Calculations on Ti5Al2C3(0001)/InGaN2(100) [wurtzite (11-20)] with r2SCAN+rVV10 yield a shortest distance across the interface of 1.95 Å and an interface dipole Δ of 1.20 eV. Calculations on Cu2GeTe3(010)/MgSiAs2(100) with r2SCAN+rVV10 yield a shortest distance across the interface of 2.29 Å and an interface dipole Δ of -0.26 eV. Calculations on CaAg(111)/InGaZnO4(11-20) with r2SCAN+rVV10 yield a shortest distance across the interface of 2.14 Å and an interface dipole Δ of -0.86 eV. Calculations on Fm-3m Pt(100) on Cmc21 SrBi2Ta2O9(100) with r2SCAN+rVV10 yield a shortest distance across the interface of 2.01 Å and an interface dipole Δ of -0.58 eV. With r2SCAN+rVV10, we obtain for YAg(100)/AlGaAs2(001) [zincblende (100)] a shortest distance across the interface of 2.77 Å and an interface dipole Δ of -0.71 eV. With r2SCAN+rVV10, we obtain for Ni2Si(001)/ZnTe(110) a shortest distance across the interface of 2.40 Å and an interface dipole Δ of 0.25 eV. With r2SCAN+rVV10, we obtain for Pnma NiSi(011) on Fm-3m Na2S(111) a shortest distance across the interface of 2.20 Å and an interface dipole Δ of 2.67 eV. With r2SCAN+rVV10, we obtain for Mo(110)/InSe(0001) (P6_3/mmc) a shortest distance across the interface of 2.50 Å and an interface dipole Δ of -0.59 eV. Calculations on Pm-3m LaMg(100) on Fm-3m CaTe(100) with r2SCAN+rVV10 yield a shortest distance across the interface of 3.20 Å and an interface dipole Δ of -0.21 eV. Calculations on P4/mmm FePt(101) on P312 SrGeTeO6(11-20) with r2SCAN+rVV10 yield a shortest distance across the interface of 1.87 Å and an interface dipole Δ of -0.50 eV. With r2SCAN+rVV10, we obtain for LaMg3(111)/RuAl2(001) a shortest distance across the interface of 2.58 Å and an interface dipole Δ of -1.45 eV. With r2SCAN+rVV10, we obtain for Ta2C(0001)/Rb2S(111) a shortest distance across the interface of 3.88 Å and an interface dipole Δ of 2.16 eV. Calculations on P4/mmm TiAlN2(001) [rock salt (100)] on Fd-3m C(100) with r2SCAN+rVV10 yield a shortest distance across the interface of 2.05 Å. With r2SCAN+rVV10, we obtain for ZrC(100)/K3Sb(0001) a shortest distance across the interface of 2.99 Å and an interface dipole Δ of 1.67 eV. Calculations on Nb2AlC(0001)/Y6WO12(11-20) with r2SCAN+rVV10 yield a shortest distance across the interface of 2.12 Å and an interface dipole Δ of 3.83 eV. Calculations on Ta2AlC(0001)/V2O5(001) with r2SCAN+rVV10 yield a shortest distance across the interface of 1.96 Å and an interface dipole Δ of -2.05 eV.